According to HSE06, AgCu2Ru5 (Cm, no. 8) has a ΔHf of 0.4 eV per atom.
According to PBEsol, CsLi2Br3 (P-4m2, no. 115) has a calculated minimum direct energy gap of 4.572 eV.
According to SG4, VNi3Se4 (P-43m, no. 215) has an electronic DOS in a window of about ±0.4 eV centered on the Fermi energy of 0.858 states/eV per atom.
At the EAM (force field) level, Zr2TiCo3Cu6 (Fmmm, no. 69) (+1.6% biaxial strain in the (001) plane) (remark: doubtful: it relaxed to a cell whose proportions differ from the given one's by over 8%) shows a strain energy per atom of 4.671 meV atom⁻¹ and a mean biaxial stress (tension positive) of 3.473 GPa.